First-principles data

We ran PBEsol on orthorhombic In₂TeS [Pmn2₁] and found that its largest In–ligand distance in the first coordination shell is 2.871 angstrom.
We ran PBEsol on monoclinic Zn₃AsCl₂I [Pm] (in the unit cell of Zn₃PCl₂I) (remark: doubtful) and found that its mean clamped-ion dielectric constant is 5.388 and its polarization-averaged long-wavelength refractive index is 2.321.
When tetragonal CaRuN [P4₂/mmc] is calculated with PET-OMAD-S (machine-learned potential), the ΔE_f is -0.49 eV per atom.
When orthorhombic Zn₂CdSe₃ [Cmc2₁] is calculated with WC, the excess enthalpy over a mechanical mixture of P63mc CdSe and P63mc ZnSe is 0.688 meV/atom.
We ran optPBE-vdW on tetragonal Cu₂InGa [P4/mmm] and found that its ΔE_f is 0.09 eV per atom.
When marcasite-type ruthenium dinitride is calculated with r2SCAN, the average DOS within approximately ±0.2 eV of the Fermi level is 0.366 states/eV per atom.
When rhombohedral Li₄ZnN₂ [R-3m] is calculated with RPA@r2SCAN, the ΔE_f is -0.46 eV per atom.
We ran PET-OMat-S (machine-learned potential) on tetragonal TaNbC₂ [I4₁/amd] and found that its K_0 is 302 GPa.